Computed values

| Formula | Symmetry | Case | Functional | Remark | Result |
|---|---|---|---|---|---|
| Pt<sub>2</sub>Si | I4/mmm | isolated [110] nanowire with a diameter of 0.46 nm, made, 6-atom Pt<sub>4</sub>Si<sub>2</sub> repeat unit, axial transport at 300 K | RPBE on rescaled r2SCAN geometries | not checked against measurements; partly reconstructed from the ideal cut | ballistic conductance (Fermi level shifted by -0.2 eV) 1.20 G₀; ballistic conductance (Fermi level shifted by -0.1 eV) 1.92 G₀; ballistic conductance (Fermi level shifted by +0.1 eV) 2.53 G₀; ballistic conductance (Fermi level shifted by +0.2 eV) 3.00 G₀ |
| NbSi<sub>2</sub> | P6<sub>2</sub>22 | isolated [0001] nanowire with a diameter of 1.01 nm, made, 36-atom Nb<sub>12</sub>Si<sub>24</sub> repeat unit, axial transport at 300 K | PBEsol on rescaled r2SCAN geometries | not checked against measurements; partly reconstructed from the ideal cut; functionals differ widely on its moments; its moments gain little, and may vanish with more k-points | ballistic conductance 3.37 G₀; ballistic conductance per cross-sectional area 0.329 ×10¹⁵ S/m²; ratio to the bulk's ballistic conductance per area 0.937; ratio to the bulk's conductivity (at the same constant relaxation time) 0.312 |
| Ni<sub>2</sub>Al<sub>3</sub> | P-3m1 | isolated [2-1-10] nanowire with a diameter of 1.08 nm, made, 27-atom Al<sub>16</sub>Ni<sub>11</sub> repeat unit, axial transport at 300 K | DFT (r2SCAN) | not checked against measurements | ballistic conductance 6.14 G₀; ballistic conductance per cross-sectional area 0.523 ×10¹⁵ S/m²; ratio to the bulk's ballistic conductance per area 0.919; ratio to the bulk's conductivity (at the same constant relaxation time) 0.547 |
| Re | P6<sub>3</sub>/mmc | isolated [2-1-10] nanowire with a diameter of 0.74 nm, made, 8-atom repeat unit, axial transport at 300 K | PBEsol on rescaled r2SCAN geometries | not checked against measurements; partly reconstructed from the ideal cut | ballistic conductance 7.78 G₀; ballistic conductance per cross-sectional area 1.42 ×10¹⁵ S/m²; ratio to the bulk's ballistic conductance per area 1.23; ratio to the bulk's conductivity (at the same constant relaxation time) 1.12 |
| Ni | Fm-3m | isolated [110] nanowire with a diameter of 0.46 nm, made, 4-atom repeat unit, axial transport at 300 K | r2SCAN on rescaled PBEsol geometries | not checked against measurements | ballistic conductance 2.53 G₀; ballistic conductance per cross-sectional area 1.14 ×10¹⁵ S/m²; ratio to the bulk's ballistic conductance per area 0.674; ratio to the bulk's conductivity (at the same constant relaxation time) 1.05; share of the ballistic conductance in the majority spin channel 59 % |
| Ni2Si | Pnma | free-standing 0.64 nm diameter [100] nanowire, 15 atoms per repeat, as Ni10Si5, 300 K, current along the wire | DFT (r2SCAN) | not checked against measurements; partly reconstructed from the ideal cut; magnetic here, unlike the bulk, perhaps spuriously; functionals differ widely on its moments | ballistic conductance 1.92 G₀; ballistic conductance per cross-sectional area 0.458 ×10¹⁵ S/m²; ratio to the bulk's ballistic conductance per area 0.674; ratio to the bulk's conductivity (at the same constant relaxation time) 0.453; share of the ballistic conductance in the majority spin channel 57 % |
| OsAl | Pm-3m | free-standing 1.47 nm diameter [100] nanowire, 38 atoms per repeat, as Al19Os19, 300 K, current along the wire | RPBE on rescaled r2SCAN geometries | not checked against measurements; functionals differ widely on its moments | ballistic conductance (Fermi level shifted by -0.2 eV) 23.2 G₀; ballistic conductance (Fermi level shifted by -0.1 eV) 20.3 G₀; ballistic conductance (Fermi level shifted by +0.1 eV) 17.7 G₀; ballistic conductance (Fermi level shifted by +0.2 eV) 16.4 G₀ |
| Nb | Im-3m | isolated [100] nanowire with a diameter of 0.46 nm, made, 3-atom repeat unit, axial transport at 300 K | PBEsol + non-self-consistent spin-orbit coupling on rescaled r2SCAN geometries | not checked against measurements; functionals differ widely on its moments | ballistic conductance 3.74 G₀; ballistic conductance per cross-sectional area 1.79 ×10¹⁵ S/m²; ratio to the bulk's ballistic conductance per area 0.906; ratio to the bulk's conductivity (at the same constant relaxation time) 0.812 |